Simulation summary

DFT-r2SCAN run on intermetallic Mg5Au4Zn4 [#87] finished: bulk modulus B0 = 82 GPa
DFT-HSE06 run on Ca3PtSb2 [Pnma] finished: calculated E_gap = 0.34 eV
DFT-r2SCAN run on BaLaAlO4 (barium lanthanum aluminum oxide) [#19] finished: total magnetic moment per atom = 0.00 μ_B/atom
HSE06, as a correction to r2SCAN+rVV10 run on PbZrO4 (lead zirconium oxide) [#88], (001)-oriented surface (remark: about 0.8 eV less on a face of like energy) finished: HSE06 ionization potential of the most stable surface = 8.07 eV, depth of the HSE06 conduction band minimum below the vacuum level = 5.07 eV
DFT-r2SCAN run on Pt2Te (platinum telluride) [#62] finished: total magnetic moment per atom = 0.00 μ_B/atom
DFT-r2SCAN run on ScFe10Si2 (scandium iron silicide) [#71] finished: formation energy = -0.19 eV per atom
DFT-HSE06 run on aluminum tetraoxycarbide (Al4CO4) [#36] finished: calculated minimum direct energy gap = 5.31 eV
r2SCAN+D4 run on Sb2S [#164] finished: density = 5.52 g cm⁻³, E_compound − E_competing phases = 69 meV/atom, N(EF) = 0.04 per eV per atom
the study of adsorption in HSE06+D4 (starting from r2SCAN's structures) run on AgZnGaTe3 (silver zinc gallium telluride) [#8], (010)-oriented surface finished: E_ads(O) from HSE06+D4 = 1.62 eV, E_ads(S) from HSE06+D4 = 0.31 eV, HSE06+D4 adsorption energy difference (O minus S) = 1.312 eV
DFT-r2SCAN run on Sr3PdSb2 (strontium palladium antimonide) [#62] finished: formation energy = -1.15 eV per atom
r2SCAN+rVV10 run on In5P3S3 [#25] finished: bulk modulus B0 = 43 GPa
DD-r2SCANH with spin-orbit coupling run on CdRh2O4 [Fd-3m] finished: calculated E_gap = 2.61 eV
r2SCAN+rVV10 run on Dy2PbTe (dysprosium lead telluride) [#141], neutral Te monovacancy (remark: 4f moments left out) finished: net magnetic moment of the vacancy supercell relative to the pristine supercell = 0.00 μ_B
HSE06 (on a learned potential's structures, which DFT didn't relax again where its forces were small, with any size correction from that potential's own relaxations, and in HSE06's lattice) run on perovskite VMnO3 finished: Em (H_i, lowest-barrier path, HSE06) = 0.475 eV
r2SCAN+rVV10 run on La2Sb (lanthanum antimonide) [#139] finished: density = 6.81 g cm⁻³, E_compound − E_competing phases = -36 meV/atom, E_coh = 4.84 eV per atom, N(EF) = 0.91 per eV per atom; vs experimental value: density 6.87 g/cm³ (298 K, X-ray density)
DFT-r2SCAN run on (001)-oriented triclinic bismuth niobate surface finished: VBM depth below vacuum = 7.05 eV